MS0 predicts that a slab model of the (010) surface of Cr2B (dichromium boride) (roughly 7 angstroms thick) has a density of states within about 0.2 eV of the Fermi level of 0.988 states/eV per atom.

HISS predicts that Ti2C (dititanium carbide) (Fd-3m, #227) has a density of states within about 0.4 eV of the Fermi level of 0.353 states/eV per atom.